Relaxed structures from a DFT study of interstitial H in amorphous In-Hf-Zn oxide (In:Hf:Zn = 3:1:2)

They can include metastable forms and reference structures, such as a clean host or a free molecule. Learned potentials proposed many of the starting structures, and made any amorphous part.

A periodic cell (Hf10In30O85Zn20), relaxed in r2SCAN:
145
Lattice="12.2939 0 0 0 12.2939 0 0 0 12.2939" pbc="T T T"
O 10.065 3.128 0.007
In 11.65 1.637 0.089
Zn 3.848 5.656 0.076
Zn 2.435 8.126 0.216
O 4.084 9.317 0.174
In 5.239 2.022 0.323
O 3.107 1.385 0.427
Zn 9.038 8.322 0.44
O 2.136 4.473 0.649
O 8.252 5.315 0.57
In 3.574 11.419 0.575
O 5.136 4.279 0.737
O 11.369 6.616 0.733
O 5.598 12.025 0.807
O 7.319 9.115 1.027
Zn 11.825 10.787 1.075
In 8.457 3.354 1.357
In 5.593 7.816 1.531
Zn 2.226 2.659 1.634
O 10.995 0.289 1.718
O 3.638 6.872 1.657
Zn 9.047 0.053 1.792
O 1.238 7.838 1.82
O 0.13 2.602 1.871
O 5.331 2.034 2.402
In 2.055 5.696 2.42
O 9.44 7.849 2.401
O 2.769 10.761 2.378
O 8.171 1.665 2.453
Hf 11.564 7.607 2.474
O 11.694 9.637 2.561
Zn 6.318 0.411 2.704
O 6.639 6.348 2.724
In 5.301 4.099 2.909
Zn 11.464 4.067 3.002
O 9.528 4.302 3.024
Zn 8.578 6.109 2.996
O 7.825 11.387 3.029
O 3.013 3.895 3.063
In 2.787 8.624 3.091
Zn 8.222 9.43 3.076
O 0.068 5.745 3.325
Hf 11.952 1.199 3.395
O 4.853 8.592 3.393
O 1.972 1.266 3.518
Hf 2.523 11.742 4.139
O 0.301 11.792 4.146
O 6.953 3.69 4.287
O 2.333 6.868 4.26
O 10.207 1.055 4.387
In 8.624 2.514 4.367
O 12.214 2.945 4.505
O 4.672 11.835 4.456
O 11.74 7.934 4.572
O 1.667 9.722 4.551
Zn 5.317 10.03 4.624
Hf 11.754 10.004 4.557
O 4.918 5.237 4.682
In 6.249 6.982 4.71
O 9.722 10.113 4.654
In 2.503 2.9 4.799
O 7.042 9.057 4.778
Zn 8.825 11.863 4.788
O 8.42 6.753 5.064
Hf 0.593 6.452 5.392
O 4.352 2.251 5.617
O 7.675 0.865 5.708
Zn 3.547 6.205 5.65
In 5.801 3.772 6.048
O 1.998 4.879 5.972
In 8.661 8.912 6.133
O 3.887 9.414 6.068
O 9.399 3.32 6.22
O 2.296 11.671 6.185
In 5.496 0.517 6.264
In 11.494 2.842 6.447
In 9.168 5.446 6.445
O 11.437 5.41 6.386
O 1.55 2.311 6.61
O 5.107 7.012 6.597
Hf 2 9.646 6.63
O 12.125 10.183 6.623
O 1.396 7.66 6.799
O 7.084 5.017 7.231
O 9.061 10.85 7.261
O 6.038 10.949 7.269
O 9.903 8.056 7.516
In 5.21 8.94 7.542
O 10.72 1.16 7.586
In 8.518 1.669 7.589
O 6.346 2.263 7.591
Zn 10.906 11.535 7.611
In 2.312 0.733 7.707
O 4.201 4.311 7.668
Hf 2.157 3.952 7.814
O 7.262 8.649 7.945
Zn 11.502 8.936 8.045
O 4.312 0.587 8.139
O 12.284 3.503 8.302
O 9.565 5.676 8.514
In 5.478 5.923 8.479
In 11.639 5.572 8.587
Hf 7.575 10.757 8.601
O 2.07 9.734 8.68
Hf 4.927 2.586 9.028
Zn 8.008 4.554 8.967
O 1.639 5.469 8.968
O 4.311 7.765 9.135
O 7.983 0.293 9.249
O 0.966 0.361 9.183
O 2.853 2.584 9.219
O 12.197 7.582 9.233
Zn 11.8 1.791 9.332
O 8.804 2.922 9.26
In 8.68 7.63 9.254
In 2.081 7.608 9.364
O 11.488 10.54 9.351
O 7.189 6.184 9.779
Zn 4.678 11.898 9.822
O 5.427 4.27 10.012
O 8.52 9.787 10.167
O 5.855 10.384 10.202
Hf 1.108 10.873 10.258
O 5.198 1.402 10.592
O 10.568 0.874 10.668
O 11.706 5.361 10.68
O 2.967 11.683 10.812
Zn 2.289 1.411 10.896
In 8.569 1.646 10.871
Zn 4.928 8.543 10.854
In 10.071 11.074 10.856
O 0.694 2.566 11.03
In 1.28 4.655 11.091
O 9.579 7.264 11.132
O 2.467 6.569 11.215
O 1.172 9.014 11.21
In 11.659 7.883 11.291
In 6.569 5.115 11.61
In 10.115 5.268 11.937
O 5.509 6.948 11.893
O 0.367 11.756 11.941
O 7.213 2.756 12.023
In 6.892 10.739 12.051
O 10.618 9.573 12.249
O 8.553 12.029 12.154

A periodic cell (HHf10In30O85Zn20, charge +1), relaxed in r2SCAN:
146
Lattice="12.2939 0 0 0 12.2939 0 0 0 12.2939" pbc="T T T"
In 11.666 1.662 0.078
Zn 3.871 5.629 0.085
Zn 2.357 8.178 0.141
O 4.037 9.217 0.223
In 5.345 1.952 0.369
Zn 9.061 8.331 0.436
O 3.212 1.383 0.479
O 8.262 5.348 0.545
In 3.57 11.373 0.549
O 5.211 4.158 0.738
O 2.18 4.455 0.652
O 11.408 6.679 0.701
O 5.61 11.875 0.76
O 7.34 9.095 1.003
Zn 11.832 10.816 1.074
In 8.507 3.399 1.335
In 5.618 7.848 1.547
O 10.998 0.292 1.707
Zn 2.271 2.649 1.661
Zn 9.005 0.092 1.752
O 1.415 7.739 1.807
O 0.141 2.621 1.863
O 3.99 6.412 1.921
O 8.279 1.729 2.425
In 2.074 5.677 2.437
O 9.511 7.867 2.408
O 2.737 10.789 2.353
O 5.406 1.691 2.483
Hf 11.618 7.613 2.46
O 11.846 9.615 2.537
In 5.212 4.718 2.799
O 6.708 6.425 2.817
Zn 6.084 12.177 2.767
H 5.977 2.265 3.044
Zn 11.472 4.08 3.014
Zn 8.652 6.15 3.025
O 7.86 11.338 3.005
O 3.074 3.9 3.089
O 9.533 4.349 3.052
In 2.797 8.667 3.122
Zn 8.277 9.408 3.08
O 0.088 5.763 3.318
O 4.838 8.7 3.315
Hf 11.95 1.211 3.374
O 1.993 1.289 3.479
O 6.727 3.518 4.045
O 0.33 11.814 4.138
Hf 2.528 11.77 4.113
In 8.587 2.554 4.326
O 2.357 6.898 4.275
O 10.228 1.092 4.392
O 4.747 11.771 4.377
O 12.247 2.961 4.491
O 11.777 7.95 4.567
O 1.703 9.751 4.566
Hf 11.795 10.015 4.551
O 9.768 10.141 4.639
Zn 5.324 9.947 4.736
Zn 8.866 11.908 4.723
In 2.51 2.903 4.796
O 4.971 5.34 4.789
O 7.083 9.034 4.79
In 6.383 6.971 4.886
O 8.519 6.769 5.071
Hf 0.628 6.47 5.404
O 4.328 2.183 5.631
O 7.687 0.876 5.668
Zn 3.558 6.301 5.704
In 5.784 3.721 5.963
O 2.029 4.909 5.988
In 8.717 8.965 6.143
O 3.925 9.402 6.121
In 5.524 0.497 6.247
O 9.395 3.334 6.16
O 2.378 11.69 6.16
In 11.502 2.823 6.421
O 11.471 5.421 6.392
In 9.243 5.455 6.447
O 1.558 2.32 6.598
Hf 2.033 9.676 6.646
O 12.159 10.194 6.616
O 5.133 7.071 6.678
O 1.444 7.677 6.809
O 7.094 5.016 7.122
O 6.087 10.937 7.218
O 9.109 10.845 7.286
In 8.529 1.67 7.549
O 6.358 2.268 7.548
O 9.923 8.046 7.514
O 10.713 1.171 7.562
O 4.222 4.274 7.648
Zn 10.959 11.558 7.622
In 2.357 0.754 7.692
In 5.213 8.974 7.666
Hf 2.177 3.948 7.809
O 7.297 8.665 7.96
Zn 11.522 8.935 8.027
O 4.354 0.554 8.14
O 0.001 3.497 8.286
O 9.58 5.665 8.52
In 5.472 5.883 8.456
In 11.661 5.553 8.594
Hf 7.601 10.77 8.583
O 2.1 9.752 8.686
Zn 7.994 4.543 8.888
Hf 4.956 2.552 9.014
O 1.679 5.448 8.999
O 0.921 0.318 9.065
O 7.962 0.312 9.22
O 2.879 2.545 9.197
O 8.803 2.926 9.215
In 8.676 7.6 9.228
O 12.218 7.572 9.207
O 4.291 7.731 9.171
Zn 11.834 1.798 9.314
In 2.089 7.597 9.353
O 11.468 10.515 9.353
O 7.181 6.16 9.742
Zn 4.685 11.887 9.834
O 5.43 4.247 9.997
O 5.789 10.311 10.146
Hf 1.1 10.915 10.217
O 8.462 9.869 10.25
O 10.586 0.909 10.645
O 5.219 1.385 10.605
O 11.735 5.366 10.678
In 8.585 1.657 10.83
O 2.953 11.719 10.817
Zn 4.91 8.479 10.886
In 10.1 11.111 10.875
Zn 2.392 1.458 10.956
O 0.759 2.546 11.028
In 1.298 4.653 11.11
O 9.581 7.292 11.102
In 11.64 7.931 11.241
O 1.145 9.045 11.17
O 2.489 6.583 11.255
In 6.589 5.074 11.579
In 10.137 5.305 11.921
O 5.512 6.899 11.932
In 6.974 10.677 11.936
O 0.342 11.772 11.904
O 7.257 2.748 12.013
O 8.556 12.066 12.13
O 10.113 3.183 12.28
O 10.618 9.594 12.262

A periodic cell (HHf10In30O85Zn20, charge +1), relaxed in HSE06:
146
Lattice="12.2939 0 0 0 12.2939 0 0 0 12.2939" pbc="T T T"
O 10.153 3.227 0.017
In 11.656 1.683 0.082
Zn 3.871 5.634 0.096
Zn 2.342 8.181 0.128
O 4.013 9.223 0.201
In 5.351 1.958 0.371
Zn 9.057 8.342 0.432
O 3.227 1.397 0.49
O 8.262 5.334 0.506
In 3.573 11.364 0.551
O 5.236 4.158 0.746
O 2.178 4.481 0.654
O 11.422 6.713 0.666
O 5.599 11.862 0.76
O 7.327 9.087 0.989
Zn 11.818 10.832 1.074
In 8.525 3.401 1.313
In 5.622 7.841 1.559
Zn 8.996 0.107 1.747
O 11 0.306 1.703
Zn 2.271 2.665 1.658
O 1.43 7.738 1.812
O 0.155 2.611 1.871
O 4.011 6.397 1.935
O 2.713 10.819 2.345
O 8.306 1.754 2.423
Hf 11.634 7.613 2.447
O 9.523 7.859 2.399
O 5.446 1.686 2.47
In 2.097 5.683 2.451
O 11.846 9.611 2.534
In 5.232 4.726 2.801
O 6.706 6.437 2.848
Zn 6.064 12.153 2.77
H 6.015 2.259 3.024
Zn 11.476 4.082 3.016
O 9.535 4.353 3.033
Zn 8.658 6.151 3.031
O 7.862 11.33 3.004
O 3.08 3.902 3.097
In 2.782 8.689 3.115
Zn 8.285 9.397 3.107
O 4.807 8.787 3.232
O 0.106 5.764 3.302
Hf 11.955 1.211 3.378
O 1.985 1.292 3.519
O 6.742 3.517 4.049
O 0.325 11.805 4.135
Hf 2.521 11.767 4.122
In 8.598 2.559 4.318
O 2.372 6.912 4.272
O 10.223 1.082 4.386
O 4.748 11.755 4.394
O 12.21 2.951 4.502
O 11.795 7.947 4.547
Hf 11.793 10.007 4.548
O 1.702 9.757 4.568
Zn 5.311 9.908 4.737
O 9.762 10.126 4.652
Zn 8.861 11.916 4.708
In 2.555 2.894 4.8
O 4.994 5.323 4.795
O 7.076 8.983 4.815
In 6.447 6.897 4.95
O 8.553 6.739 5.077
Hf 0.642 6.47 5.398
O 4.358 2.172 5.622
O 7.683 0.88 5.679
Zn 3.576 6.291 5.688
In 5.801 3.7 5.958
O 2.041 4.913 5.984
O 9.406 3.331 6.149
O 3.917 9.381 6.131
In 8.706 8.992 6.169
O 2.374 11.681 6.172
In 5.528 0.484 6.256
In 11.493 2.79 6.422
In 9.28 5.438 6.442
O 11.485 5.454 6.406
O 1.591 2.321 6.587
O 12.151 10.181 6.612
O 5.151 7.058 6.681
Hf 2.025 9.67 6.651
O 1.436 7.677 6.805
O 7.091 5.023 7.09
O 6.066 10.927 7.238
O 9.082 10.844 7.298
In 8.521 1.661 7.545
O 6.355 2.273 7.548
O 9.901 8.066 7.531
O 10.701 1.163 7.559
Zn 10.937 11.545 7.627
In 2.359 0.755 7.689
O 4.22 4.271 7.654
In 5.212 8.956 7.659
Hf 2.17 3.947 7.807
O 7.286 8.667 7.982
Zn 11.523 8.922 8.034
O 4.349 0.565 8.141
O 12.292 3.487 8.257
O 9.584 5.66 8.501
In 5.472 5.873 8.45
In 11.662 5.542 8.597
Hf 7.579 10.763 8.609
O 2.079 9.729 8.691
Zn 7.989 4.541 8.855
Hf 4.948 2.559 9.007
O 1.667 5.441 9.004
O 0.926 0.315 9.052
O 7.946 0.316 9.207
O 2.876 2.552 9.192
O 8.775 2.915 9.203
In 8.67 7.582 9.218
O 12.213 7.559 9.223
O 4.288 7.729 9.162
Zn 11.839 1.794 9.322
In 2.08 7.587 9.355
O 11.454 10.519 9.361
O 7.177 6.157 9.727
Zn 4.676 11.903 9.849
O 5.449 4.251 9.988
O 5.797 10.334 10.167
Hf 1.09 10.922 10.219
O 8.461 9.894 10.265
O 5.2 1.405 10.611
O 10.564 0.929 10.659
O 11.718 5.312 10.662
In 8.556 1.642 10.805
O 2.94 11.722 10.832
Zn 4.899 8.475 10.886
In 10.093 11.131 10.879
Zn 2.4 1.467 10.971
O 0.764 2.552 11.044
In 1.283 4.667 11.123
O 9.582 7.305 11.084
O 2.484 6.586 11.244
In 11.617 7.98 11.229
O 1.123 9.058 11.175
In 6.583 5.084 11.572
In 10.148 5.33 11.923
O 5.511 6.899 11.945
In 6.973 10.679 11.95
O 0.317 11.78 11.885
O 7.272 2.724 12.015
O 8.543 12.068 12.126
O 10.602 9.617 12.258

A periodic cell (Hf10In30O85Zn20), relaxed in HSE06:
145
Lattice="12.2939 0 0 0 12.2939 0 0 0 12.2939" pbc="T T T"
O 10.098 3.162 0.029
In 11.645 1.659 0.091
Zn 3.848 5.661 0.091
Zn 2.427 8.129 0.215
O 4.07 9.321 0.172
In 5.239 2.033 0.309
O 3.117 1.392 0.432
Zn 9.034 8.331 0.44
O 8.249 5.293 0.524
In 3.577 11.42 0.588
O 5.157 4.278 0.739
O 2.133 4.492 0.653
O 11.391 6.644 0.7
O 5.594 12.025 0.795
O 7.307 9.116 1.017
Zn 11.82 10.798 1.073
In 8.473 3.352 1.331
In 5.588 7.817 1.546
Zn 2.222 2.671 1.627
O 11.01 0.303 1.708
O 3.646 6.864 1.667
Zn 9.068 0.064 1.775
O 1.258 7.845 1.832
O 0.14 2.595 1.88
O 8.182 1.677 2.439
O 5.338 2.032 2.38
In 2.074 5.698 2.433
O 9.458 7.84 2.391
O 2.77 10.779 2.386
Hf 11.583 7.608 2.462
Zn 6.377 0.441 2.644
O 11.697 9.632 2.557
O 6.659 6.393 2.736
In 5.3 4.069 2.912
Zn 11.463 4.067 3.008
O 9.522 4.3 3.005
Zn 8.588 6.114 3.014
O 7.846 11.389 3.01
O 3.017 3.89 3.071
In 2.784 8.632 3.099
Zn 8.229 9.425 3.089
O 0.082 5.742 3.308
Hf 11.96 1.2 3.401
O 4.836 8.618 3.376
O 1.957 1.266 3.564
O 0.287 11.782 4.145
Hf 2.513 11.733 4.162
O 6.951 3.665 4.277
O 2.341 6.87 4.261
O 10.194 1.051 4.366
In 8.63 2.516 4.356
O 12.174 2.936 4.519
O 4.63 11.816 4.523
O 11.753 7.925 4.553
O 1.668 9.723 4.559
Zn 5.299 10.015 4.648
Hf 11.752 9.991 4.554
O 4.946 5.229 4.671
In 6.276 6.967 4.723
O 9.719 10.099 4.659
In 2.54 2.889 4.808
O 7.042 9.044 4.788
Zn 8.826 11.869 4.771
O 8.427 6.737 5.077
Hf 0.6 6.446 5.39
O 4.382 2.257 5.605
Zn 3.564 6.189 5.634
O 7.673 0.867 5.713
In 5.82 3.765 6.041
O 2.007 4.878 5.969
In 8.655 8.927 6.146
O 3.872 9.396 6.099
O 9.399 3.323 6.208
O 2.26 11.657 6.211
In 5.497 0.514 6.275
In 9.18 5.441 6.449
O 11.439 5.429 6.397
In 11.478 2.832 6.452
O 1.582 2.314 6.607
O 5.126 7.005 6.588
Hf 1.985 9.635 6.643
O 12.109 10.165 6.62
O 1.378 7.655 6.796
O 7.081 5.012 7.219
O 9.043 10.847 7.256
O 6.019 10.943 7.289
O 9.881 8.068 7.528
In 5.208 8.924 7.545
O 10.713 1.159 7.579
In 8.511 1.665 7.581
O 6.342 2.261 7.585
Zn 10.89 11.527 7.607
In 2.312 0.736 7.706
O 4.2 4.315 7.673
Hf 2.149 3.955 7.816
O 7.251 8.653 7.95
O 4.305 0.599 8.14
Zn 11.496 8.925 8.054
O 12.283 3.497 8.279
O 9.565 5.676 8.503
In 5.486 5.918 8.465
In 11.634 5.563 8.593
Hf 7.565 10.748 8.606
O 2.051 9.702 8.693
Hf 4.922 2.597 9.015
Zn 8.005 4.553 8.952
O 1.627 5.465 8.979
O 4.312 7.755 9.13
O 7.984 0.29 9.235
O 0.982 0.363 9.186
O 2.854 2.598 9.216
O 8.781 2.908 9.248
Zn 11.806 1.785 9.337
In 8.674 7.629 9.251
O 12.187 7.569 9.25
In 2.068 7.597 9.377
O 11.483 10.548 9.356
O 7.185 6.194 9.766
Zn 4.676 11.911 9.836
O 5.458 4.271 10
O 8.538 9.786 10.146
O 5.867 10.398 10.224
Hf 1.105 10.876 10.266
O 5.179 1.422 10.589
O 10.555 0.885 10.683
O 11.688 5.308 10.664
In 8.552 1.629 10.845
In 10.063 11.083 10.847
O 2.966 11.676 10.829
Zn 2.291 1.414 10.903
Zn 4.922 8.54 10.857
O 0.7 2.573 11.045
In 1.263 4.669 11.109
O 9.58 7.274 11.123
O 2.462 6.571 11.213
O 1.154 9.019 11.218
In 11.637 7.926 11.284
In 6.561 5.137 11.601
In 10.125 5.29 11.94
O 5.509 6.953 11.91
O 0.366 11.761 11.932
O 7.229 2.715 12.026
In 6.888 10.742 12.065
O 8.547 12.017 12.142
O 10.605 9.596 12.242

A periodic cell (HHf10In30O85Zn20, charge -1), relaxed in r2SCAN:
146
Lattice="12.2939 0 0 0 12.2939 0 0 0 12.2939" pbc="T T T"
In 11.615 1.637 0.086
O 10.08 3.155 0.063
Zn 3.829 5.743 0.092
O 3.889 9.408 0.061
Zn 2.355 8.215 0.186
In 5.209 2.052 0.347
O 3.065 1.441 0.436
In 6.894 10.8 0.508
In 3.393 11.456 0.515
O 8.239 5.317 0.552
O 11.593 6.605 0.569
Zn 9.021 8.212 0.563
O 5.104 4.324 0.712
O 2.112 4.496 0.677
O 5.345 12.127 0.902
Zn 11.749 10.803 1.05
In 8.457 3.372 1.371
O 7.442 8.914 1.47
Zn 2.206 2.704 1.645
In 5.676 7.693 1.673
Zn 9.026 0.141 1.839
O 10.972 0.29 1.755
O 3.757 6.805 1.785
O 1.352 7.808 1.826
O 0.128 2.587 1.873
O 9.646 7.48 2.308
O 5.363 2.159 2.424
Hf 11.646 7.511 2.417
O 2.712 10.754 2.362
O 8.26 1.731 2.523
In 2.109 5.702 2.461
O 11.707 9.564 2.491
O 7.496 11.409 2.567
O 6.638 6.195 2.833
Zn 5.905 0.374 2.858
In 5.348 4.202 2.929
Zn 11.475 4.048 2.998
O 3.021 3.896 3.084
O 9.556 4.266 3.077
Zn 8.601 6.042 3.109
In 2.851 8.624 3.105
Zn 8.079 9.641 3.214
O 0.104 5.713 3.317
Hf 11.977 1.197 3.404
O 1.948 1.26 3.539
O 4.893 8.638 3.479
O 0.293 11.741 4.066
Hf 2.49 11.721 4.116
O 2.328 6.889 4.302
O 4.665 11.87 4.343
In 8.633 2.532 4.402
O 6.98 3.751 4.351
O 10.304 1.071 4.543
O 12.261 2.959 4.507
O 11.736 7.916 4.539
Hf 11.732 9.959 4.475
O 9.66 10.165 4.494
O 1.658 9.702 4.551
O 4.882 5.269 4.744
In 2.508 2.908 4.809
In 6.234 6.991 4.804
O 7.061 9.031 4.787
Zn 5.352 10.067 4.876
O 8.414 6.751 5.088
Zn 9.111 11.924 5.312
Hf 0.58 6.457 5.406
O 4.391 2.28 5.559
O 7.724 0.958 5.706
Zn 3.518 6.24 5.715
O 1.977 4.9 6.019
In 5.793 3.816 6.071
In 8.681 8.881 6.093
In 5.529 0.595 6.199
O 3.857 9.445 6.171
O 2.27 11.68 6.161
O 9.408 3.347 6.263
In 11.484 2.784 6.419
O 11.41 5.441 6.39
In 9.154 5.455 6.476
O 1.585 2.307 6.609
Hf 1.948 9.662 6.636
O 12.071 10.19 6.573
O 5.053 7.06 6.664
O 1.326 7.683 6.818
O 6.188 10.969 6.777
O 9.095 10.93 7.08
O 7.059 5.062 7.261
O 9.93 8.044 7.463
O 10.666 1.169 7.608
In 8.497 1.75 7.63
O 6.343 2.303 7.595
In 2.324 0.724 7.713
O 4.175 4.296 7.697
In 5.131 8.993 7.711
Zn 10.971 11.555 7.682
Hf 2.124 3.952 7.845
O 7.256 8.655 7.8
Zn 11.516 8.915 8.025
O 4.341 0.608 8.063
O 12.272 3.489 8.251
Hf 7.486 10.776 8.421
O 9.526 5.711 8.534
In 5.425 5.945 8.514
In 11.611 5.56 8.571
O 2.001 9.742 8.687
O 0.825 0.315 9.028
Hf 4.924 2.584 9.031
Zn 7.967 4.605 9.012
O 1.616 5.459 9.022
O 7.94 0.272 9.185
O 2.844 2.543 9.213
O 4.25 7.688 9.242
In 8.65 7.675 9.212
Zn 11.769 1.826 9.348
O 8.727 2.952 9.33
O 12.162 7.556 9.265
In 2.061 7.613 9.416
O 5.578 10.272 9.407
O 11.433 10.512 9.376
O 7.147 6.253 9.795
O 8.597 9.783 9.804
Zn 4.652 11.902 9.777
O 5.456 4.261 10.01
Hf 1.048 10.93 10.235
O 5.195 1.381 10.588
O 11.578 5.119 10.585
O 10.513 0.867 10.669
O 2.901 11.81 10.714
In 9.895 11.075 10.8
Zn 2.294 1.499 10.912
In 8.482 1.607 10.883
Zn 5.046 8.687 10.91
O 0.663 2.563 11.019
In 1.173 4.728 11.178
O 9.535 7.299 11.155
O 1.082 9.085 11.195
O 2.393 6.6 11.285
In 11.559 8.029 11.258
H 6.48 9.718 11.463
In 6.54 5.161 11.62
In 10.119 5.308 11.956
O 5.518 7.019 11.967
O 0.401 11.795 11.978
O 7.189 2.739 12.068
O 8.501 12.062 12.168
O 10.48 9.643 12.254

A periodic cell (HHf10In30O85Zn20, charge -1), relaxed in HSE06:
146
Lattice="12.2939 0 0 0 12.2939 0 0 0 12.2939" pbc="T T T"
O 3.859 9.42 0.045
In 11.606 1.659 0.093
O 10.169 3.237 0.131
Zn 3.829 5.741 0.115
Zn 2.334 8.219 0.175
In 5.229 2.048 0.345
O 3.083 1.452 0.437
O 8.239 5.291 0.5
O 11.626 6.637 0.533
In 6.883 10.792 0.516
In 3.393 11.457 0.516
Zn 9.028 8.224 0.571
O 5.136 4.318 0.708
O 2.111 4.516 0.68
O 5.337 12.116 0.895
Zn 11.734 10.817 1.05
In 8.493 3.372 1.342
O 7.439 8.911 1.479
Zn 2.208 2.714 1.637
O 10.966 0.302 1.746
In 5.685 7.678 1.707
Zn 9.008 0.159 1.812
O 3.777 6.78 1.809
O 1.379 7.806 1.837
O 0.147 2.569 1.888
O 9.676 7.429 2.273
O 5.37 2.158 2.412
Hf 11.669 7.506 2.402
O 2.704 10.772 2.356
O 8.291 1.758 2.512
In 2.131 5.7 2.48
O 11.706 9.553 2.483
O 7.483 11.419 2.559
Zn 5.859 0.356 2.856
In 5.366 4.186 2.931
O 6.652 6.198 2.858
Zn 11.477 4.043 2.999
O 3.025 3.89 3.095
O 9.555 4.262 3.078
Zn 8.619 6.035 3.126
In 2.853 8.63 3.107
Zn 8.036 9.661 3.232
O 0.123 5.707 3.303
Hf 11.975 1.192 3.41
O 4.881 8.677 3.45
O 1.936 1.257 3.581
O 0.287 11.726 4.051
Hf 2.479 11.711 4.122
O 2.338 6.893 4.305
In 8.638 2.532 4.391
O 6.978 3.732 4.352
O 4.652 11.867 4.354
O 10.294 1.055 4.535
O 12.228 2.945 4.523
O 11.751 7.908 4.519
Hf 11.728 9.947 4.467
O 9.654 10.145 4.5
O 1.664 9.702 4.553
O 4.905 5.257 4.743
In 2.538 2.894 4.814
In 6.274 6.951 4.839
O 7.052 8.998 4.801
Zn 5.338 10.053 4.898
O 8.43 6.737 5.108
Zn 9.106 11.927 5.311
Hf 0.589 6.454 5.402
O 4.413 2.278 5.552
O 7.726 0.975 5.712
Zn 3.533 6.226 5.705
O 1.984 4.903 6.021
In 5.806 3.804 6.069
In 8.678 8.887 6.098
In 5.53 0.598 6.206
O 3.855 9.442 6.205
O 2.257 11.673 6.171
O 9.413 3.35 6.253
In 11.472 2.775 6.426
O 11.413 5.469 6.406
In 9.171 5.447 6.486
O 1.616 2.315 6.608
Hf 1.94 9.658 6.641
O 12.065 10.181 6.565
O 5.069 7.053 6.661
O 1.319 7.685 6.808
O 6.189 10.982 6.762
O 9.087 10.925 7.07
O 7.058 5.06 7.248
O 9.908 8.06 7.478
O 10.66 1.172 7.606
In 8.492 1.757 7.618
O 6.335 2.304 7.59
In 2.32 0.727 7.706
O 4.176 4.299 7.705
In 5.126 8.975 7.727
Zn 10.956 11.551 7.68
O 7.246 8.663 7.796
Hf 2.119 3.955 7.85
Zn 11.514 8.909 8.024
O 4.329 0.625 8.061
O 12.271 3.488 8.233
Hf 7.471 10.766 8.409
O 9.527 5.711 8.531
In 5.432 5.938 8.502
In 11.61 5.559 8.577
O 1.982 9.72 8.691
O 0.837 0.321 9.026
Hf 4.923 2.593 9.028
Zn 7.962 4.607 9.004
O 1.609 5.46 9.028
O 7.924 0.27 9.154
O 2.848 2.559 9.22
O 4.247 7.673 9.236
In 8.644 7.683 9.212
O 8.693 2.936 9.325
O 12.161 7.553 9.268
Zn 11.768 1.824 9.361
In 2.053 7.605 9.421
O 5.573 10.281 9.389
O 11.425 10.525 9.378
O 7.141 6.273 9.78
O 8.598 9.792 9.794
Zn 4.639 11.91 9.771
O 5.498 4.264 9.999
Hf 1.041 10.937 10.238
O 5.198 1.391 10.585
O 11.576 5.108 10.577
O 10.479 0.885 10.693
O 2.893 11.811 10.724
In 8.425 1.556 10.839
In 9.889 11.077 10.799
Zn 2.295 1.508 10.92
Zn 5.022 8.673 10.926
O 0.661 2.57 11.032
O 9.538 7.313 11.145
In 1.16 4.747 11.193
In 11.546 8.058 11.241
O 1.064 9.095 11.194
O 2.397 6.602 11.28
H 6.477 9.733 11.46
In 6.534 5.195 11.612
In 10.14 5.343 11.963
O 5.521 7.027 11.997
O 0.383 11.802 11.962
O 7.222 2.676 12.082
O 10.473 9.655 12.245
O 8.482 12.034 12.153
